Simulation summary

r2SCAN+U run on cobalt antimonate [P-31m] finished: mean free path at which the normalized cumulative κ_ph reaches 0.5 at 300 K in r²SCAN+U BTE calculations = 47.3 nm, four-phonon contribution to the total scattering rate of heat-carrying phonons at 300 K (BTE, r2SCAN+U) = 5.3 %
r2SCAN+rVV10 run on Hg3TeS2 [C2] finished: volume per atom = 26 Å³ per atom